Calculated properties

## CaNiSiGe2 [I4mm]
HSE06 results
computed band gap: 0.00 eV

## NiGa2Al6 [P-62m]
LDA results
density of states within about 0.2 eV of the Fermi level: 0.225 states/eV per atom

## Na2TlPO4 [Imm2]
DD-r2SCANH results
computed smallest direct gap: 6.162 eV

## CaBeSi2As4 [I-4]
PET-MAD-S 1.6 (machine-learned potential) results
volume: 22.8 Å³/atom

## Mg3BN3 [P4/mmm], uniaxial strain ∥ [110]: -1.2%
PBEsol results
lowest optical phonon at the zone centre (negative if imaginary): 142.1 cm⁻¹
mean lattice thermal conductivity at 300 K: 16.20 W/(m K)
lattice thermal conductivity across the c axis at 300 K: 18.76 W/(m K)
lattice thermal conductivity along the c axis at 300 K: 11.08 W/(m K)
mean lattice thermal conductivity at 300 K with a single isotope of each element: 16.65 W/(m K)

## MnZnSi [P4/nmm]
r2SCAN-L results
remark: not the ground state
magnetic moment: 0.63 μB/atom

## LiZrIrPb [F-43m]
PET-MAD-S 1.6 (machine-learned potential) results
bulk modulus: 127 GPa

## MgScCuZn [F-43m]
HSE06 results
bulk modulus: 73 GPa

## LaRhSn3 [I4mm]
HSE06 results
density of states within about 0.2 eV of the Fermi level: 0.301 states/eV per atom

## CoCu2Ag2 [P3m1], at 16 gigapascals
PBEsol results
remark: without LO-TO splitting
highest zone-center phonon: 306 cm-1

## ordered NiAl1.5In0.5 [Pn-3m]
HISS results
highest zone-centre vibration of the computed cell: 296.6 cm⁻¹
energy of mixing from NiIn2 and NiAl2 in the Fm-3m structure: 61.60 meV/atom

## InGa2 [Fd-3m], fixed MgGa2 cell
MS-B86bl results
density of states within about 0.2 eV of the Fermi level: 0.393 states/eV per atom

## Rb3CrO3F3 [R3]
PBEsol results
lowest optical phonon at the zone centre (negative if imaginary): 60.03 cm⁻¹

## ScTiFe4 [F-43m]
SevenNet-0 (machine-learned potential) results
longitudinal speed of sound in a polycrystal: 5.728 km/s
transverse speed of sound in a polycrystal: 2.701 km/s
elastic Debye temperature: 380.3 K

## BaSrHgSb2 [Cmc21]
PET-OMat-S (machine-learned potential) results
volume: 36.2 Å³/atom

## SnTiF6 [Fm-3m]
PBEsol results
static dielectric constant: 22.0

## ordered Cd0.25Hg0.75S0.5Te0.5 [R3m]
LDA results
lowest optical phonon at the zone centre (negative if imaginary): 18.13 cm⁻¹

## Ta3Ru4Cu [Pmmm], uniaxial strain ∥ [001]: +4.5%, transverse dimensions constant
HISS+SOC results
density of states within about 0.2 eV of the Fermi level: 0.075 states/eV per atom
energy relative to the unstrained cell: 36.75 meV/atom
uniaxial stress, positive in tension: 16.84 GPa

## YZrZn2 [P4/mmm]
r2SCAN results
volume: 20.3 Å³/atom

## InSiTe3 [P-31m], uniaxial strain ∥ [1-100]: -2.4%
LDA results
lowest optical phonon at the zone centre (negative if imaginary): 32.24 cm⁻¹

## ordered Mg0.75Zn0.25O [C2/m], biaxially strained by +1.6% in the (010) plane, cell otherwise fixed
HSE06+BSE results
refractive index at 589 nm with excitons: 1.930

## CaAgZnSi2 [I-4m2]
PET-OMat-S (machine-learned potential) results
remark: without LO-TO splitting
highest zone-center phonon: 447 cm-1

## TiAgAl6 [P4/mmm]
HISS results
computed band gap: 0.00 eV

## Al6As5Sb [P3m1], biaxially strained by +1.5% in the (0001) plane
r2SCAN results
computed smallest direct gap: 1.195 eV